Simulation summary

| Crystal | Case | Theory | Remark | Result |
|---|---|---|---|---|
| bare Mo(110) slab | reaction Mo(MeCp)(CO)2(NO) → O* + C8H7MoNO2* (Mo(MeCp)(CO)2(NO) = dicarbonyl(methylcyclopentadienyl)(nitrosyl)molybdenum) at a full inhibitor layer of (dimethylamino)trimethylsilane (bound by SiMe3(NMe2) → SiC5H14N* + ½ H2; 2.0 per nm²), simulation cell cross-section 1.54 nm² | r²SCAN+rVV10 | the inhibitors move aside, over an unknown barrier | reacting N-O distance at the transition state 1.71 angstrom; reacting N-Mo distance at the transition state 2.13 angstrom; reacting O-Mo distance at the transition state 1.95 angstrom |
| a free-standing (111) film of 5 cation layers cut from polar orthorhombic (Pca21) ZrO2 | polar axis c, with 1 × (O²⁻ added on the positive face and O²⁻ taken off on the negative face) per 46 Å² cell | r²SCAN+rVV10 | not checked against measurements; the k-mesh can miss a band edge | electron affinity from the bulk CBM at the positive polar surface 1.93 eV; electron affinity from the bulk CBM at the negative polar surface 1.74 eV |
| an isolated pair of neutral Na and La atoms | lowest electronic state found, head-on collision, by centre-of-mass energy | scalar-relativistic CCSD(T) | not checked against measurements; less sure, as one determinant describes the pair poorly | minimum internuclear distance at a collision energy of 1 eV 2.363 angstrom; minimum internuclear distance at a collision energy of 3 eV 2.058 angstrom |
| interstitial Mo in amorphous Ti42Si8N50 | starting positions at the largest voids, after relaxation, mean over sites | DFT-r2SCAN | a learned potential made the glass | Bader charge of Mo at its equilibrium site 0.82 e; atoms-in-molecules (AIM) volume of Mo at its stable site 15.8 Å3; m_Mo at the local minimum 0.0 Bohr magnetons; separation of the molybdenum atom from its closest neighbor in the relaxed state 2.06 angstrom |